Simulation summary

## BaMg$_2$P$_2$O$_8$ (No. 147)
HSE06 results
computed electronic band gap: 6.63 eV

## orthorhombic Sr$_2$Ge (No. 62)
evGW0 results
computed electronic band gap: 0.99 eV

## HfMoSb4 (Cm)
HSEsol results
computed electronic band gap: 0.00 eV

## Bi$_4$In$_4$Ba$_3$ (No. 71)
HSE06 with spin-orbit coupling results
computed electronic band gap: 0.00 eV